DFT results

TlScGeSe₃ (P2₁/m) by r2SCAN+rVV10 shifted to the HSE06 gap -> n(0) 3.10, optical dielectric constant 9.63, index of refraction n for 589 nm light 3.56, birefringence in the long-wavelength limit 0.361, double refraction for 589 nm light 0.602, absorption threshold for vertical transitions at α = 1 μm⁻¹ 1.67 eV
Nb₃V₂W₄ (P3̄m1) by r²SCAN -> mean Bader atomic volume of niobium 14.7 Å3, mean Bader atomic volume of vanadium 10.9 Å3, mean Bader atomic volume of tungsten 19.3 Å3
BaPd₃Al₂ (P6/mmm) by r²SCAN -> Ba 5p PDOS per atom integrated over occupied states 5.9, DOS-weighted average of E − EF over occupied Ba 5p states -13.84 eV, Pd 4d PDOS per atom integrated over occupied states 9.4, DOS-weighted average of E − EF over occupied Pd 4d states -3.59 eV, Al 3p PDOS per atom integrated over occupied states 2.2, DOS-weighted average of E − EF over occupied Al 3p states -3.20 eV
HoWO₄Br (P1̄) by r²SCAN -> dNN(W–O) 1.76 angstrom, dNN(Ho–O) 2.22 angstrom, dNN(Ho–Br) 2.88 angstrom